Formula; Symmetry; Case; Theory; Remark; Result
tetragonal Ta2VC3; #139; -; LDA; -; density of states within about 0.2 eV of the Fermi level 0.390 states/eV per atom
tetragonal Pb2TiNbO6; #123; -; PBE; -; density of states within about 0.2 eV of the Fermi level 0.240 states/eV per atom
rhombohedral MgCdW2O6; #146; -; vdW-DF; -; density of states within about 0.2 eV of the Fermi level 0.570 states/eV per atom
LiSe4Br; -; isolated sheet; revPBE; doubtful; density of states within about 0.2 eV of the Fermi level 0.457 states/eV per atom
tetragonal Ir2Pt2AlAs; #99; -; PBEsol; -; density of states within about 0.2 eV of the Fermi level 0.651 states/eV per atom
cubic VPtSi; #216; cell parameters taken from VCoSi; PBE; -; "density of states within about 0.2 eV of the Fermi level 0.716 states/eV per atom; mean Fermi velocity 2.425 10⁵ m/s; spin polarisation near the Fermi level 45.46 %; largest spin moment on one atom 0.666 μB"
Ti3PdSi4; Pm; +2% biaxial strain in the (001) plane; PBEsol; -; "density of states within about 0.2 eV of the Fermi level 0.680 states/eV per atom; energy relative to the unstrained cell 6.423 meV/atom; mean in-plane stress, positive in tension 3.748 GPa"
rhombohedral TaW2N3; #155; -; PBEsol; -; density of states within about 0.2 eV of the Fermi level 0.441 states/eV per atom
WZrSeTe3; P3m1; -0.75% uniaxial strain along [1-100]; WC; -; density of states within about 0.2 eV of the Fermi level 0.344 states/eV per atom
hexagonal LaHg2; #191; -2% biaxial strain parallel to (0001); r2SCAN; -; "density of states within about 0.2 eV of the Fermi level 0.743 states/eV per atom; mean Fermi velocity 4.741 10⁵ m/s; mean in-plane stress, positive in tension -2.459 GPa"
monoclinic HfTi3Si2Ge2; #6; -; PBE; -; density of states within about 0.2 eV of the Fermi level 0.285 states/eV per atom
TiNbAl6; C2/m; -2% biaxial strain in the (100) plane; rev-vdW-DF2; -; "density of states within about 0.2 eV of the Fermi level 0.299 states/eV per atom; energy relative to the unstrained cell 11.94 meV/atom; mean in-plane stress, positive in tension -6.399 GPa"
RuFeSi4; P4/mmm; -; PBEsol; -; density of states within about 0.2 eV of the Fermi level 0.620 states/eV per atom
Co3ZnN; Pm-3m; -; PBEsol; -; "density of states within about 0.2 eV of the Fermi level 0.965 states/eV per atom; spin polarisation near the Fermi level -34.35 %; largest spin moment on one atom 0.968 μB"
orthorhombic CaZn2PBi; #47; -; r²SCAN+D3(BJ); -; density of states within about 0.2 eV of the Fermi level 0.174 states/eV per atom
tetragonal La2Ni2In; #127; -; r2SCAN; -; density of states within about 0.2 eV of the Fermi level 0.662 states/eV per atom